Pt(111) (clean surface), surface Pt atom (bonded to 9 Pt, and to Ga of the adsorbate; 0.1 Å above the adsorbate-free surface's top heavy atom; one of 3 alike) beside reacted GaMe3 (split into CH3Ga (on Pt) and 2 × CH3 (on Pt)), coverage 0.94 per nm² | PBEsol ΔSCF on r2SCAN+rVV10 geometries (remark: its lab check passed, but had no case like this; other products may be lower) | Pt 4f7/2 BE (vs. EF, one-point calibration to experiment) 71.01 eV | Pt 4f7/2 binding energy shift relative to the substrate peak -0.05 eV